formula & system & functional & remark & quadrupole coupling eQVzz/h of ²⁵Mg [MHz] & net spin on the atom (in its Voronoi cell) [electrons] \\
\hline
periclase (magnesium monoxide) & (Hᵢ–Sc(Mg)) defect complex, charge +1, spin 1/2, about C3v symmetry, nucleus: Mg with 1 H at 1.88 Å and 6 O at 2.04 to 2.24 Å, 1.88 Å from the atom with the most spin, mean of 3 alike & DD-PBE0 on HSE06 geometries & this charge is never the stable one & 0.67 & -0.003 \\